Calculated properties

| formula | space group | case | method | remark | result |
|---|---|---|---|---|---|
| VZrHfSe₆ | - | free-standing 2D crystal, +0.5% equibiaxial in-plane strain | PET-OMat-S (machine-learned potential) | - | strain-induced change in total energy 0.249 meV atom⁻¹; average in-plane stress σ2D (+ tensile, − compressive) 0.458 N/m |
| Ti₂PbCaO₆ | No. 25 | at 2.5 GPa | PBE | doubtful | CBM effective mass 0.89 mₑ |
| ordered Ta₀.₅Nb₀.₅N | No. 44 | - | LDA | - | CBM effective mass 0.45 mₑ |
| molybdenum(IV) oxide | No. 227 | - | r2SCAN+D3(BJ) | - | calculated bandgap 0.00 eV |
| YRu2P2 | I4/mmm | -2% uniaxial strain along [001] | PBEsol | - | DOS near EF (about ±0.2 eV) 0.363 states/eV per atom; strain-induced change in total energy 4.773 meV atom⁻¹; applied uniaxial stress (σ > 0 for tension) -5.154 GPa |
| Ge₂BiSb₃S₈ | No. 21 | - | PBEsol | - | formation energy from the elements -0.22 eV per atom |
| ordered RbBa₁.₅Sr₁.₅ | No. 160 | - | AM05 | - | DOS near EF (about ±0.2 eV) 1.130 states/eV per atom |
| SnSi₂ | No. 139 | - | LAK | - | DOS near EF (about ±0.2 eV) 0.437 states/eV per atom; average Fermi velocity 12.75 10⁵ m/s |